Simulation summary

## Si, vacancy on the Si sublattice, charge state +2, free-carrier scattering neglected
PBEsol (partly with r2SCAN force constants) + T-matrix and Boltzmann transport results
remark: the same calculation in r2SCAN missed its lab check on dopants that give free carriers; the change in the bonds probably reaches beyond the atoms calculated; rough, as it's largely extrapolated to long waves; from a small supercell, whose images affect the defect strongly; a lower structure may have been missed; this charge state may not be the stable one; rough, as an atom is too loosely held to be harmonic; sensitive to a small gap between the defect's levels
phonon thermal conductivity at 300 K and a defect density of 1 × 10²¹ cm⁻³: 11.2 W/mK

## Mo3Si (Pm-3n), Mo vacancy
DFT (r2SCAN) results
remark: this method missed its lab check on diffusion in compounds
effective energy of formation of the defect at 300 °C, stoichiometric crystal: 2.03 eV

## reaction TiCl4* + Si* → TiCl3* + SiCl* on Si-terminated C54-TiSi2(111)
harmonic transition-state theory on rev-vdW-DF2 results
remark: this method missed its lab check on barriers; the surface itself rearranges
common logarithm of the rate constant of the forward reaction in s⁻¹ per site, at 200 °C and unit coverages: 6.7
common logarithm of the rate constant of the forward reaction in s⁻¹ per site, at 300 °C and unit coverages: 7.7
common logarithm of the rate constant of the forward reaction in s⁻¹ per site, at 400 °C and unit coverages: 8.4

## B3-type GaN with cation-site occupancies of 16.7% Be and 16.7% Sn, no applied stress, one SQS realization with cell contents Ga32Be8Sn8N48
DFT (LDA) results
remark: not checked against measurements
ΔE vs. wurtzite (B4): -8.6 meV per formula unit

## gas-phase dissociative electron attachment e⁻ + SbH2Ph → SbH2⁻ + Ph
CCSD(T)//ωB97X-D3(BJ) results
remark: not checked against measurements
thermochemical threshold Eth(0 K): 1.49 eV

## the gas-phase dissociative ionization e⁻ + Rh(C2H4)(CO) → Rh(CO) + C2H4⁺ + 2 e⁻
ωB97M-V//ωB97X-D3(BJ) results
remark: not checked against measurements; unsure, as CCSD(T) disagrees
thermochemical threshold Eth(0 K): 11.45 eV

## gas-phase silylation reaction TiBr4 + Si2H6 → Ti(SiH3)Br3 + SiH3Br
ωB97M-V//ωB97X-D3(BJ) results
remark: not checked against measurements
activation enthalpy at 298 K relative to the separated reactants on the singlet surface: 157.7 kJ/mol

## amorphous SiO2 with 4.1 OH/nm², inhibitor layer of benzotriazole (bound by benzotriazole + OH* → C6H4N3* + H2O), 1.45 nm² surface unit cell
rev-vdW-DF2//r2SCAN+rVV10 results
remark: r2SCAN+rVV10 missed its lab check on layers' densities and losses; one patch of a glass that a learned potential made; the full layer is unfavourable at 200 °C and 100 Pa; the slab has a lower form
areal density at saturation (limit: no sites left, or further molecules bound more than 0.6 eV less strongly than the first): 2.1 molecules per nm²

## PbZrO3 (Pbam), silver at the lead position (Ag_Pb), 4h site, CN = 8 (O), d_avg = 2.73 Å
r2SCAN with HSE06 band edges results
remark: less sure for a partly filled d or f shell; the host's gap is unsure; this method missed its lab check
(+1/−1) thermodynamic transition level above the valence band edge: 0.64 eV
(+1/−1) thermodynamic transition level below the conduction band edge: 3.21 eV

## Si-H scission by OH⁻ (aq., Si(OSiH3)3-H cluster for native Si oxide), 1 M etchant, 3 more waters treated explicitly, associative channel
DLPNO-CCSD(T)/CBS//B3LYP-D4 plus ωB97M-V/SMD solvation results
remark: this method missed its lab check
G(reactant complex) − G(separated reactants) at 25 °C: 43.1 kJ/mol
activation free energy ΔG‡ from the isolated reactants to TS1 at 25 °C (H transfer with formation of the Si-O bond): 49.7 kJ/mol
free-energy difference at 25 °C (first intermediate, an adduct, minus separated reactants): 5.5 kJ/mol
Gibbs free energy of TS2 (Si–H bond cleavage) relative to the separated reactants at 25 °C: 58.9 kJ/mol
G(INT2) − G(separated reactants) at 25 °C (bond broken, new group on the center): 34.9 kJ/mol
Gibbs free energy of TS3 (2 H transfers) relative to the separated reactants at 25 °C: 40.3 kJ/mol

## a single Ir adatom at a close-packed step of Ir(100)
transition-state theory on PBEsol with r2SCAN+rVV10's prefactor results
remark: the same calculation in r2SCAN+rVV10 missed its lab check on barriers; the prefactor is assumed, and may be tenfold off
exchange rate per path for step descent at 25 °C: 3.2e-10 s⁻¹
exchange rate per path for step descent at 100 °C: 7.5e-06 s⁻¹
exchange rate per path for step descent at 250 °C: 0.73 s⁻¹
exchange rate per path for step descent at 400 °C: 420 s⁻¹

## fluorinated (001)-oriented m-HfO2 slab with 7.6 bridge-bonded F atoms per nm², O atom (bonded to H and C, and to Hf of the surface; donating an H bond to O) of intact adsorbed MeOH, surface concentration Γ = 0.95 nm⁻²
r2SCAN on r2SCAN+rVV10 geometries results
remark: one of several forms of this termination; the surface is metastable, as it has a lower form
O Bader charge (ground state): -1.25 e
Bader charge on core-ionised O, counting the hole's positive charge: -0.78 e
gain in QTAIM electron population of the adsorbate due to the core hole (exaggerates the charge transfer): 0.18

## Pca2_1 HfO2 (001) slab in vacuum (6 cation layers), polar direction c, 1×2 lateral cell, positive face capped with 2 OH⁻ and negative face with 2 H⁺, 2 Nd atoms on the Hf sublattice and 1 vacant O site per 52 Å² cell, dopants confined to the outermost cation layer of the negative-polarity face
one-shot HSE06 on r2SCAN+rVV10 orbitals and geometries results
remark: not checked against measurements; sensitive to the arrangement of H; the k-mesh can miss a band edge; 4f levels left out
ionization potential E_vac − E_VBM at the positively polarized surface: 7.43 eV
ionization potential (IP) of the negative polar face: 6.06 eV
χ (P⁺ surface): 2.36 eV
electron affinity E_vac − EC on the side with negative bound polarization charge: 0.99 eV
calculated electronic band gap (counting any surface states): 5.1 eV

## substitutional O at a site 5.4 Å below the Cu(100) surface, O moves off-site on relaxation
rev-vdW-DF2 results
remark: this method missed its lab check on pure metals
energy to replace one copper atom with oxygen, using gaseous H2O minus H2 as the source and solid copper as the sink: 2.55 eV

## 4H-SiC (P6_3mc), cadmium at the silicon position (Cd_Si), Wyckoff 2b site, 4-fold coordinated by C, mean neighbour distance 1.89 Å
DFT (r2SCAN) results
remark: the spin is unsure
number of singly occupied orbitals in the +1 charge state: 3
number of singly occupied orbitals in the 0 charge state: 2
number of singly occupied orbitals in the -1 charge state: 1
number of singly occupied orbitals in the -2 charge state: 0.0
on-site magnetic moment of Cd in the 0 charge state, integrated over the PAW sphere: 0.14 Bohr magnetons
on-site magnetic moment of Cd in the -1 charge state, integrated over the PAW sphere: 0.07 Bohr magnetons

## Pca2_1 Hf0.5Zr0.5O2 (001) slab in vacuum (6 cation layers), P ∥ c, alternating Hf/Zr planes, 1 H2O(ads) per face and 1 H⁺ moved (P+ face → P− face) per 26 Å²
one-shot HSE06 on r2SCAN+rVV10 orbitals and geometries results
remark: this method missed its lab check; sensitive to the arrangement of H; the k-mesh can miss a band edge
bulk-referenced ionization potential of the positively polarized surface: 7.61 eV
bulk-based ionization potential (IP) of the negative polar face: 6.51 eV

## Si2CN4 (Aea2), Mg on Si's site
hybrid DFT (HSE06) results
remark: a charge may not be stable; the host's gap may be too narrow
(0/−1) thermodynamic transition level above the valence band edge: 0.78 eV
(0/−1) thermodynamic transition level below the conduction band edge: 5.03 eV

## amorphous In-Ga-Zn-O (In:Ga:Zn = 2:1:1), In atom (bonded to 6 O at 2.13 to 2.65 Å), quenched structure 6, no defects
DFT (r2SCAN) results
remark: such values missed their lab check, which had only other elements; a learned potential made the glass
¹¹⁵In quadrupolar coupling constant C_Q: -128 MHz
EFG asymmetry parameter η: 0.76

## reaction RuCl2(CO)3* + H* → RuCl(CO)3* + HCl* on the Ru(0001) surface
optB88-vdW//rev-vdW-DF2 results
remark: the same calculation in rev-vdW-DF2 missed its lab check; only an estimate, as no saddle converged
activation energy relative to the separately adsorbed reactants: 1.66 eV

## amorphous In-Ga-Zn oxide (In:Ga:Zn = 2:3:1), O atom (bonded to 1 In, 1 Ga and 1 Zn; to 1 In, 2 Ga and 1 Zn without the defect; 3.30 Å from the defect) at an O vacancy (charge +2; the missing O was bonded to 2 Ga and 1 Zn; nearest metals Zn at 1.6 Å, Ga at 2.4 Å, Ga at 2.7 Å, Zn at 3.5 Å and Ga at 3.5 Å)
HSE06 on r2SCAN geometries results
remark: such values missed their lab check; a learned potential made the glass; the sign means little, as η is near 1
¹⁷O quadrupolar coupling constant C_Q: 1.52 MHz

## Si-O bond-breaking step in wet etching of low-k OSG (modeled by the Si(OSiH3)2(CH3)-OSiH3 cluster) by H3PO4 plus H3O⁺ in water, direct mechanism with no adduct intermediate, 3 additional explicit waters, preformed etchant complex at 1 mol/L
r2SCAN-D4/SMD//B3LYP-D4 results
remark: this method missed its lab check; the change with temperature is unreliable
base-10 logarithm of the per-bond Eyring rate in s⁻¹ at 80 °C and a pre-associated etchant concentration of 1 mol L⁻¹: 0.7
base-10 logarithm of the per-bond Eyring rate in s⁻¹ at 160 °C and a pre-associated etchant concentration of 1 mol L⁻¹: 1.2

## surface reaction between N(CH3)2* and NH3* giving HN(CH3)2* and NH2* on molybdenum (321)
r2SCAN+rVV10//rev-vdW-DF2 results
remark: the same calculation in rev-vdW-DF2 missed its lab check
activation energy relative to the separately adsorbed reactants: 0.83 eV

## W(110) without adsorbates, one impact of a neutral 5 eV F atom, θi = 0° from the normal, aim point 0.1 Å off the topmost W, impact parameter b = 0.10 Å (top W) and 1.48 Å (W, 2.1 Å deep), T_slab = 0 K, at peak projectile force F_max
r2SCAN molecular dynamics results
remark: one trajectory, not a mean
net force on the projectile: 54.2 eV/Å
d(projectile–nearest W): 1.38 Å
depth of the impinging particle referenced to the topmost atom of the host (positive downwards): -1.39 Å

## Pca2_1 ZrO2 (100) slab in vacuum (6 cation layers), pristine surfaces, 1×2 in-plane supercell, bulk polarization along c
HSE06 on r2SCAN+rVV10 geometries results
remark: not checked against measurements; the k-mesh can miss a band edge
energy from the valence band maximum to the vacuum level (average of both surfaces): 8.30 eV
electron affinity E_vac − EC (avg. of both sides): 3.20 eV
calculated electronic band gap (counting any surface states): 5.1 eV